| Formula | Case | Functional | Remark | Adsorption energy (negative if bound) [eV] |
|---|---|---|---|---|
| iPrOH adsorbed on fluorinated rutile TiO2(110), with 5.2 terminal F and 5.2 bridging F per nm² | coverage 0.87 per nm², intact | RPBE-D3//r²SCAN+rVV10 | not checked against measurements; depends on the slab's thickness; the surface is metastable, as it has a lower form | -0.40 |
| SiH3Cl adsorbed on bare TiN(100) | coverage 0.86 per nm², intact | RPBE | the same calculation in r2SCAN+rVV10 missed its lab check; the program warned about an electronic state; at best metastable, as a reacted form is lower in r2SCAN+rVV10 | -0.03 |